Mo at the Co position in HfCo₂ (Fd-3m) (sublattice concentration 1/16) was studied in r2SCAN meta-GGA (remark: doubtful: it includes the strain energy of another functional's geometry), where its energy of substitution equals 0.30 eV. Within SCAN, I at the Cl position (next to 5 Ag and 1 Na) in NaAg₂Cl₃ (I4/mmm) (sublattice concentration 1/15) (remark: doubtful: it includes the strain energy of another functional's geometry) is found to have an energy of substitution of 0.68 eV. Mn at the Cu position in Hf₄Ir₃Cu (Pmm2) (sublattice concentration 1/4) was studied in r2SCAN meta-GGA, where its energy of substitution equals 1.47 eV. Within r2SCAN+SOC, Zn at the Ga position in Ca₂Cu₃Ga₂ (C2/m) (sublattice concentration 1/8) (remark: doubtful: it includes the strain energy of another functional's geometry) is found to have an energy of substitution of 0.47 eV. Within DFT-LDA, Mg at the Bi position (next to 3 S and 3 Te) in Bi₃Sb₃S₄Te₅ (P1) (sublattice concentration 1/6) (remark: doubtful: it includes the strain energy of another functional's geometry) is found to have an energy of substitution of -1.32 eV. Zr at the Ti position in Fe₂TiO₅ (C2/c) (sublattice concentration 1/4) was studied in DFT (PBEsol), where its energy of substitution equals -0.60 eV. Sb at the Ge position in ordered TaVGe₀.₅Si₀.₅ (P4mm) (sublattice concentration 1/4) was studied in LAK (remark: doubtful: it includes the strain energy of another functional's geometry), where its energy of substitution equals 1.78 eV. Within r2SCAN meta-GGA, Hg substituting for Zn in MgCdZn2O4 (Pmm2) (1 in 8) is found to have an energy of substitution of 2.82 eV. Br at the O position (4-fold site) in orthorhombic LaTiO₃ (Pnma) (sublattice concentration 1/24) was studied in r2SCAN meta-GGA, where its energy of substitution equals 6.90 eV. Se at the P position (site 1 of 5) in Al₃B₅P₅As₃ (P3m1) (sublattice concentration 1/15) was studied in OFR2 (remark: doubtful: it includes the strain energy of another functional's geometry), where its energy of substitution equals 1.25 eV. Within HSE06 hybrid DFT, Hf at the Lu position in La₂YLuO₆ (P2₁/c) (sublattice concentration 1/4) is found to have an energy of substitution of 2.20 eV. Au substituting for Ni in TiNiAg (I4mm) (1 in 9) was studied in OFR2 (remark: doubtful: it includes the strain energy of another functional's geometry), where its energy of substitution equals 0.05 eV. Within r2SCAN meta-GGA, Pb at the Bi position in Pd₆ZnBi (P4/mmm) (sublattice concentration 1/4) is found to have an energy of substitution of -0.02 eV. Within r2SCAN meta-GGA, Pt at the vanadium position in A15 V₃Pd (Pm-3n) (sublattice concentration 1/24) is found to have an energy of substitution of -1.00 eV. Within HSE06 hybrid DFT, Pb substituting for In in Ag3In (C2/m) (1 in 8) is found to have an energy of substitution of 0.64 eV. Within r2SCAN+rVV10, Rh at the Si position in B20 CoSi (P2₁3) (sublattice concentration 1/16) is found to have an energy of substitution of 2.54 eV. Pb at the La position in hexagonal La₂O₃ (sublattice concentration 1/18) was studied in r2SCAN+rVV10, where its energy of substitution equals 7.18 eV. Zn substituting for Al in Ni2AlO4 (I41/amd) (1 in 4) was studied in r2SCAN meta-GGA (remark: doubtful), where its energy of substitution equals 4.19 eV. Within DFT (PBEsol), P at the Ge position (site 4 of 5) in ordered Ge₂.₅Si₁.₅C₃ (Cm) (sublattice concentration 1/15) is found to have an energy of substitution of 0.27 eV. Within r2SCAN+D3(BJ), O at the P position in ZnSnPSb (I2₁2₁2₁) (sublattice concentration 1/8) is found to have an energy of substitution of -0.52 eV. Cd at the Ni position in V₃Ni (Pm-3n) (sublattice concentration 1/8) was studied in AM05 (remark: doubtful: it includes the strain energy of another functional's geometry), where its energy of substitution equals 2.20 eV. Within r2SCAN meta-GGA, Ga at the Zn position in Ni₄Cu₃Zn (I4/mmm) (sublattice concentration 1/4) is found to have an energy of substitution of -0.86 eV. Bi at the As position (site 2 of 3) in Ga₄Al₂PAs₅ (R3) (sublattice concentration 1/20) was studied in HSE06 hybrid DFT (remark: doubtful: it includes the strain energy of another functional's geometry), where its energy of substitution equals 1.37 eV. Cd substituting for Pb (site 1 of 4) in Pb4Sn3S6Se (Cm) (1 in 12) was studied in HSE06 hybrid DFT, where its energy of substitution equals -0.07 eV. Ga at the Si position in CuInSiO₄ (Imma) (sublattice concentration 1/6) was studied in optB86b-vdW (remark: doubtful: it includes the strain energy of another functional's geometry), where its energy of substitution equals 2.45 eV. Within r2SCAN meta-GGA, Ta at the Mg position in MgSiO₃ post-perovskite (sublattice concentration 1/12) is found to have an energy of substitution of 6.69 eV. Within r2SCAN+rVV10, a substitutional Zn atom (site 1 of 2) in Ge (P4₃2₁2) (sublattice concentration 1/48) is found to have an energy of substitution of 1.39 eV. Within r2SCAN meta-GGA, C at the N position (5-fold site) in Ca₃MnN₃ (Cmcm) (sublattice concentration 1/12) is found to have an energy of substitution of 2.21 eV. Within r2SCAN+D3(BJ), Ge at the Zn position (site 1 of 2) in Zn₃Ta₂O₈ (C2/c) (sublattice concentration 1/6) is found to have an energy of substitution of 2.24 eV. Hf at the Ti position in TiRhCu₄ (F-43m) (sublattice concentration 1/4) was studied in HSE06 hybrid DFT, where its energy of substitution equals -0.78 eV. Within DFT-LDA, Sn at the Mg position in Heusler MgNi₂In (Fm-3m) (sublattice concentration 1/8) (remark: doubtful: it includes the strain energy of another functional's geometry) is found to have an energy of substitution of 0.31 eV. Within r2SCAN meta-GGA, Co substituting for Si in Ir2Si (Pnma) (1 in 8) is found to have an energy of substitution of 2.13 eV.